dissociation of adsorbed N<sub>2</sub>H<sub>4</sub> into 2 adsorbed NH<sub>2</sub> on Mo(110) at an acac precoverage of 2.3 nm⁻², 1.75 nm² cell, acac: acetylacetonate
functional: RPBE//rev-vdW-DF2
remark: the layer has a lower arrangement that the search missed; the clean surface's cell may differ in width
change in transition-state energy from the clean surface, with both energies relative to the gas: 0.48 eV

step CH<sub>3</sub>OH* → CH<sub>2</sub>OH* + H* on p-cymene-precovered Ru(10-15) (0.6 p-cymene/nm²), 1.69 nm² cell, cymene: p-cymene
functional: rev-vdW-DF2
remark: this method missed its lab check on clean surfaces' barriers; the search may have missed a lower arrangement of the layer; the clean surface's cell may differ in width
change in transition-state energy from the clean surface, with both energies relative to the gas: 0.04 eV

H loss from adsorbed H<sub>2</sub>O to give OH* and H* on Ir(211) after preadsorption of 1.6 C5H5 per nm², 1.82 nm² cell
functional: optB88-vdW//rev-vdW-DF2
remark: the same calculation in rev-vdW-DF2 missed its lab check on clean surfaces' barriers; the clean surface's cell may differ in width
change in transition-state energy from the clean surface, with both energies relative to the gas: 0.02 eV